- reaction NH₃* + F* → NH₂* + HF* on the W(110) surface: harmonic transition-state theory on optB88-vdW//rev-vdW-DF2 (remark: the same calculation in rev-vdW-DF2 missed its lab check on barriers) log10 of the reverse reaction rate per site in s⁻¹ at unit coverages and 300 °C 9.3
- Sn-substituted HfO₂ with the tetragonal P42/nmc structure and an Sn cation fraction of 6.25%, Hf₃₀Sn₂O₆₄ SQS supercell, one configuration, matched to the polar phase's (111) plane at +2% biaxial strain, own lowest-energy orientation: r2SCAN+rVV10 (remark: the tetragonal cell is distorted, and is tetragonal only on average) crystal density 10.221 g/cm^3, effective polar phonon frequency 165 cm^-1